Simulation summary

| Crystal | Space group | Case | Method | Result |
|---|---|---|---|---|
| YPdPb | F-43m, #216 | - | r2SCAN | mean surface energy of the equilibrium shape 1.081 J/m²; flatness of the equilibrium shape 1; elongation of the equilibrium shape 1; sphericity of the equilibrium shape 0.97; formation energy of a 5 nm particle -0.581 eV per atom |
| Ga2AlN3(110) surface | Cmc21, #36 | - | r²SCAN+rVV10 | surface energy 2.33 J/m2 |
| CaH2P2O7 | C2/c | - | r2SCAN | magnetic moment 0.00 μB/atom |
| TiIr4 | C2/m | no spin | r2SCAN | volume 14.4 Å³/atom |